| compound | space group | case | method | remark | result | measured |
|---|---|---|---|---|---|---|
| vacancy-ordered double perovskite rubidium hexabromostannate | - | (111)-oriented surface, 19.1 Å film | DFT-HSE06 | - | ionisation energy 7.25 eV | - |
| monoclinic Bi2Sb2S3Te3 | Cm, #8 | 2D sheet, 1 layer | PBE+D3(BJ) | - | calculated band gap 0.70 eV | - |
| monoclinic GaAl3As4 | Cm, #8 | (010)-oriented surface, 9.9 Å film | DFT-PBE | - | conduction band minimum below the vacuum level 3.89 eV | - |
| Zr3NbC4 | R-3m | (11-20) surface, 4.9 Å film | SevenNet-0 (machine-learned potential) | - | specific surface energy 3.10 J m⁻² | - |
| Cu2O | Pn-3m | (111) surface, 12.2 Å film | DFT-PBEsol | - | mean NN distance 1.825 Å; slab thickness between the outermost nuclei 11.04 Å; shortest interatomic contact 1.805 Å | - |
| tetragonal AuCuFe2Bi2 | P-4m2, #115 | (001)-oriented surface, 15.2 Å film | DFT-PBEsol | - | DOS near E_F (about ±0.2 eV) 1.050 states/eV per atom; DOS spin polarization near E_F -53.09 %; maximum site-projected spin moment 2.832 Bohr magnetons | - |
| HfTaC2 | R-3m | neutral Ta vacancy, 32-atom cell | DFT-r2SCAN | - | DOS near E_F (about ±0.4 eV) 0.192 states/eV per atom | - |
| MgAuGa | P31m | Ag substituting for Au (next to 6 Ga and 3 Mg), 1 in 9 | DFT-PBEsol | - | DOS near E_F (about ±0.4 eV) 0.287 states/eV per atom | - |
| MgCdHg3S5 | Imm2 | (100) surface, 8.3 Å film | r2SCAN+D4 | - | specific surface energy 0.44 J m⁻² | - |
| MoGaAs | Fmm2 | neutral Mo vacancy, under +0.8% of biaxial strain in the (110) plane, 27-atom cell, from the pure elements | DFT-PBEsol | - | E_form 1.94 eV | - |
| orthorhombic strontium stannate | Imma, #74 | neutral Sr vacancy, 30-atom cell | PBEsol+D3(BJ) | - | total magnetic moment per cell 1.953 Bohr magnetons; maximum site-projected spin moment 0.216 Bohr magnetons | - |
| B20 iron monosilicide | - | (001)-oriented surface, 11.0 Å film | DFT-PBE | doubtful | WF 4.62 eV | - |
| tetragonal ScInN2 | P4/mmm, #123 | - | DFT-r2SCAN | - | average volume per atom 12.1 Å³/atom | - |
| rhombohedral Cd3HgSe4 | R3m, #160 | neutral Se vacancy (site 1 of 4), 32-atom cell, from the pure elements | PET-OMat-S (machine-learned potential) | - | E_form 2.73 eV | - |
| MgMnO2 | C2/m | neutral Mn vacancy, 32-atom cell | DFT-PBEsol | - | total magnetic moment per cell 7 Bohr magnetons; maximum site-projected spin moment 4.364 Bohr magnetons | - |
| trigonal InAl2BP4 | P3m1, #156 | (11-20)-oriented surface, 3.8 Å film | DFT-PBEsol | - | specific surface energy 0.44 J m⁻² | - |
| L11 NiCu | - | (10-10)-oriented surface, 4.3 Å film | DFT-PBEsol | - | WF 4.89 eV | - |
| orthorhombic Fe2CoPd | Cmcm, #63 | (001)-oriented surface, 8.1 Å film | optB88-vdW | doubtful: it includes the strain energy of another functional's geometry | specific surface energy 2.17 J m⁻² | - |
| rhombohedral Zr2TiS3Se3 | R3, #146 | 2D sheet, 2 layers | PBE+D3(BJ) | - | ionisation energy 5.55 eV | - |
| rhombohedral MgPbSSe | R3m, #160 | As at the S position, 1 in 7 | DFT-PBE | - | unit-cell edge length a 4.046 Å; lattice parameter c 20.25 Å; average nearest-neighbor distance at the 3-coordinate dopant site 2.796 Å; relative change in volume per atom 0.275 % | - |
| tetragonal IrAl2 | P4/mmm, #123 | Fe at the Al position, 1 in 16 | DFT-PBE | - | unit-cell edge length a 4.280 Å; lattice parameter c 2.811 Å; average nearest-neighbor distance at the 10-coordinate dopant site 2.729 Å; relative change in volume per atom -0.471 % | - |
| zinc blende SiGe | - | (110)-oriented surface, 4.0 Å film, hydrogen-capped | HSE06@PBE | - | calculated band gap 2.91 eV | Si0.5Ge0.5 (alloy, amorphous): optical gap 1.45 eV (film, hydrogenated a-Si,Ge:H, about 50 at.% Ge, glow discharge, Tauc plot) |
| tetragonal TiMoN | I-4m2, #119 | (100)-oriented surface, 6.4 Å film | PET-OMAD-S (machine-learned potential) | - | specific surface energy 1.90 J m⁻² | - |
| tetragonal CdMg2O3 | I-4m2, #119 | neutral O vacancy (next to 4 Mg), 30-atom cell | DFT-PBE | - | average outward movement of the atoms coordinating the defect site 0.113 Å; maximum host-atom displacement Δr_max 0.114 Å | - |
| orthorhombic TiSnO4 | Pmn2_1, #31 | (100)-oriented surface, 4.6 Å film | DFT-PBEsol | - | conduction band minimum below the vacuum level 4.67 eV | - |
| monoclinic SnGeSe2 | P2_1/m, #11 | - | GW (G0W0 from PBE) | - | calculated band gap 0.93 eV | - |
| orthorhombic HfWO4 | Cmmm, #65 | (100)-oriented surface, 10.2 Å film | RPBE | - | DOS near E_F (about ±0.2 eV) 0.478 states/eV per atom | - |
| hexagonal rhenium | P6_3/mmc, #194 | neutral single vacancy (site 2 of 2), 36-atom cell | DFT-PBE | - | average outward movement of the atoms coordinating the defect site -0.016 Å; maximum host-atom displacement Δr_max 0.042 Å | - |
| monoclinic Sn2STe | Cm, #8 | (010)-oriented surface, 6.4 Å film | DFT-r2SCAN | - | conduction band minimum below the vacuum level 4.10 eV | - |
| MgZnO2 | P-4m2 | neutral Zn vacancy, 32-atom cell | DFT-PBE | - | total magnetic moment per cell 2 Bohr magnetons; maximum site-projected spin moment 0.283 Bohr magnetons | - |
| monoclinic NaOH | P21/m | (010) surface, 5.1 Å film | DFT-PBEsol | - | specific surface energy 0.50 J m⁻² | - |
| cubic AuAgIn | F-43m, #216 | (110)-oriented surface, 4.5 Å film | DFT-PBEsol | - | WF 4.53 eV | - |